Q: What does HSE give for vanadium on the Ga site in monoclinic indium gallium zinc oxide (P2/m) (Ga and Zn ordered in rows, charge 0, spin 1, about Cs symmetry, nucleus: In with 6 O at 2.15 to 2.21 Å, 3.63 Å from the atom with the most spin, mean of 2 alike) (remark: the isotropic part lacks core polarization)?
A: The indium-115 isotropic HFC constant is 25.7 MHz and the b(¹¹⁵In) (A∥ = a + 2b) is 0.99 MHz.

Task: estimate the r2SCAN on HSE06 geometries result for a Rh_In center in cubic indium sesquioxide (charge +1, spin 1/2, on the In site with 6 O at a mean 2.18 Å, about Ci symmetry, nucleus: In with 6 O at 2.11 to 2.29 Å, 3.34 Å from the atom with the most spin, mean of 2 alike) (remark: the isotropic part lacks core polarization).
Answer: indium-115 isotropic HFC constant 83.6 MHz and b(¹¹⁵In) (A∥ = a + 2b) 6.66 MHz

Q: What does DD-PBE0 on HSE06 geometries give for a Pt_In center in zinc-blende indium(III) phosphide (charge +1, spin 1, about Cs symmetry, nucleus: In with 4 P at 2.55 to 2.61 Å, 4.17 Å from the atom with the most spin) (remark: the ground state is unsure; the isotropic part lacks core polarization)?
A: The indium-115 isotropic HFC constant is 58.9 MHz and the b(¹¹⁵In) (A∥ = a + 2b) is 6.48 MHz.